compound, space group, system, method, remark, result
the reaction HF* + O* → OH* + F* on Ru(0001), -, -, r2SCAN+rVV10//rev-vdW-DF2, not checked against measurements, reaction energy (each species adsorbed separately) -0.14 eV
pristine p(2×2)-reconstructed Si(100) with buckled dimers, -, "C atom (bonded to 2 O, and to Si of the surface) of intact adsorbed CO2, coverage 0.85 per nm²", HSE06 ΔSCF on r2SCAN+rVV10 geometries, "less sure, as electrons probably drifted into a level that the hole pulls down", "core-level C 1s binding energy (from the vacuum level of the adsorbate-free surface, calibrated to one measured line) 292.32 eV"
vacuum-separated Hf0.5Zr0.5O2 (011) slab containing 8 cation layers and constructed from the monoclinic structure (space group P21/c), -, "Hf and Zr in alternate planes, with 1 × (O replaced by NH) on each face per 38 Å² cell", r2SCAN+rVV10, not checked against measurements; sensitive to the arrangement of H, mean bond length of NH bound to 3 cations (at the face with the higher vacuum level) 2.31 Å; mean Bader charge of NH bound to 3 cations (at the face with the higher vacuum level) -1.23 e; mean bond length of O bound to 2 cations (at the face with the higher vacuum level) 1.97 Å; mean Bader charge of O bound to 2 cations (at the face with the higher vacuum level) -1.22 e; mean bond length of O bound to 3 cations (at the face with the higher vacuum level) 2.11 Å; mean Bader charge of O bound to 3 cations (at the face with the higher vacuum level) -1.32 e
gaseous AlMe(hfac)⁺, -, "singlet, cation of: (hexafluoroacetylacetonato)(methyl)aluminium", ωB97X-D3(BJ), -, Hirshfeld charge on the Al atom 0.84 e; Hirshfeld charge on the methyl ligand 0.00 e; Hirshfeld charge on the hexafluoroacetylacetonato ligand 0.16 e
pristine Mo(110), -, "Mo(CO)6 adsorbed on a full inhibitor layer of 1,2,4-triazole (bound by triazole → C2H3N3*; 2.6 per nm²), 1.54 nm² cell, gas at 10 Pa", transition-state theory on rev-vdW-DF2//r2SCAN+rVV10, not checked against measurements; with estimated vibrations, "log10 of the equilibrium fractional coverage by the intact molecule, ignoring reactions (250 °C) -8.7"
GaN, -, "Er_Ga, neutral", GGA-PBEsol, "from a small supercell, whose images affect the defect strongly", distance from Er to N (the 3 nearest N) 2.14 Å; stretching force constant between Er and N (the 3 nearest N) 12.1 eV/Å²; distance from Er to N (the 4th nearest N) 2.17 Å; stretching force constant between Er and N (the 4th nearest N) 10.5 eV/Å²
HN(CH3)2 adsorbed on Al-terminated γ-TiAl(110), -, -, RPBE//rev-vdW-DF2, the same calculation in rev-vdW-DF2 missed its lab check on binding energies, harmonic free energy of adsorption at 10 Pa (200 °C) 0.74 eV; harmonic free energy of adsorption at 10 Pa (300 °C) 0.99 eV; harmonic free energy of adsorption at 10 Pa (400 °C) 1.24 eV
"SiH4(ads) on a-Al2O3, OH site density 7.2 /nm²", -, "coverage 0.90 per nm², intact", rev-vdW-DF2//r2SCAN+rVV10, "not checked against measurements; one small patch, and a learned potential made the glass; the surface is metastable, as it has a lower form; a bond of the surface opens", adsorption energy (negative if bound) -0.36 eV
"aqueous conversion of [Ag(C2H4NO2)(H2O)3] (distorted seesaw, singlet, ligand bound by 1 amine N) to [Ag(C2H4NO2)(H2O)2] (T-shaped, singlet, ligand bound by 1 amine N)", -, "balanced by liquid water; ligand, in any protonation state: glycinate", ωB97M-V/SMD//B3LYP-D4 with no outer waters, not checked against measurements, standard Gibbs energy change at 25 °C -0.7 kJ/mol
beta-Ga2O3, C2/m, "interstitial O next to interstitial O, charge +1, spin 1/2, about C1 symmetry, nucleus: Ga with 6 O at 1.92 to 2.08 Å, 2.94 Å from the atom with the most spin", HSE, this charge is never the stable one; the isotropic part lacks core polarization, isotropic ⁶⁹Ga hyperfine coupling a -18.2 MHz; axial ⁶⁹Ga hyperfine coupling b (A∥ = a + 2b) 0.10 MHz
polar orthorhombic (Pca21) Hf0.5Zr0.5O2 with Y on 6.25% of the cation sites and compensating vacancies on 1.56% of the O sites, -, "clamped to the polar phase's (111) plane at +3% biaxial strain, in its own lowest orientation, one quasi-random Hf15Zr15Y2O63 cell", r²SCAN, not checked against measurements, shortest edge of the pseudocubic cell 5.139 Å; middle edge of the pseudocubic cell 5.148 Å; longest edge of the pseudocubic cell 5.341 Å
"Si–O scission (cluster: Si(CH3)2(OH)-OSiH3, model for: low-k SiCOH, etchant: aq. F⁻)", -, "3 further explicit waters, etchant at 1 mol/L, associative path", LC-ωPBE-D3(BJ)/SMD//B3LYP-D4, this method missed its lab check, "Gibbs energy barrier at 25 °C (largest rise from the reactants or any minimum reached first) 88.5 kJ/mol; log10 of the Eyring rate per bond in s⁻¹ (25 °C, 1 mol/L of etchant) -2.7"
formation of RhH(NH2)Cl(CO) from RhCl(CO) and NH3 by gas-phase oxidative addition, -, -, ωB97X-D3(BJ), -, "activation entropy at 298 K and 1 bar (from separated reactants, singlet path) -138.9 J/(mol K); zero-point contribution to the activation enthalpy (from separated reactants, singlet path) -1.3 kJ/mol"
c-BN, -, "C_B, charge +1, no free-carrier scattering, 1e20 defects/cm³", r2SCAN + T-matrix and Boltzmann transport, this method missed its lab check on dopants that give free carriers, mean phonon-defect scattering rate from the mass change alone (3 THz) 0.00020 ns⁻¹; mean phonon-defect scattering rate from the mass change alone (4 THz) 0.00067 ns⁻¹; mean phonon-defect scattering rate from the mass change alone (6 THz) 0.0036 ns⁻¹; mean phonon-defect scattering rate from the mass change alone (8 THz) 0.013 ns⁻¹; mean phonon-defect scattering rate from the mass change alone (12 THz) 0.090 ns⁻¹; mean phonon-defect scattering rate from the mass change alone (16 THz) 0.48 ns⁻¹
gaseous SiCl2Br2, -, name: dibromodichlorosilane, PBE0-D3(BJ)//ωB97X-D3(BJ), not checked against measurements, adiabatic electron affinity 1.18 eV; anion vertical detachment energy 2.92 eV
adsorbate layer of CH3O on Al3Ti(110) with Al termination, -, 1.4 nm² cell, rev-vdW-DF2, the surface itself rearranges, work function (8.6 per nm²) 2.21 eV; mean Bader charge per adsorbate (8.6 per nm²) -0.95 e; work function (10.0 per nm²) 2.08 eV; mean Bader charge per adsorbate (10.0 per nm²) -0.94 e